First-principles data

diamond cubic Si (Fd-3m), interstitial As, net spin 0 μB at charge +3 and 1 μB at charge +2 | r2SCAN (remark: the same atoms are lower as another defect; it has rearranged away from the named sites; one charge is never the lowest (negative U)) | ΔQ (+3/+2) 6.10 amu^½ Å | maximum atomic displacement between charge states +3 and +2 0.71 angstrom
the reaction MoO(PhEt)* → Mo(PhEt)* + O* on Mo(110), PhEt: ethylbenzene | optB88-vdW//rev-vdW-DF2 (remark: the same calculation in rev-vdW-DF2 missed its lab check; the saddle has no imaginary mode on a rigid slab) | activation energy (E<sub>a</sub>) relative to the adsorbed reactant state 0.75 eV